rhombohedral ScNaS2 (space group R-3m), lattice parameters set to NaAlS2 values by GW (G0W0 from r2SCAN) => calculated band gap 2.7 eV
Ni2CoIn3 (space group Cmmm) by HSE06 => calculated band gap 0.0 eV
In3AlP3As (space group Amm2) by HSE06 => calculated band gap 1.7 eV
trigonal SnGeSi4 (space group P3m1), uniaxially strained by +0.8% along [0001] by HSE06 (remark: doubtful) => calculated band gap 0.2 eV